Computed values

| formula | symmetry | functional | remark | result |
|---|---|---|---|---|
| NbTa₃Cu₂O₁₁ | Cc | DFT-r2SCAN | - | compression modulus 182 GPa |
| RuSb2O6 | P42/mnm | DFT-r2SCAN | the magnetic order is undecided | largest atomic magnetic moment 0.14 μB; magnetic polarization J 0.02 T; absolute value of the spin polarization at E_F 86 % |
| ZnRh₈GeSi₂ (001) surface | Pm | DFT-r2SCAN | - | surface energy 1.95 J/m² |
| MgIn2O4 | R3m | HSE06, with r²SCAN's spin-orbit correction | - | calculated photodiode E_g 2.54 eV |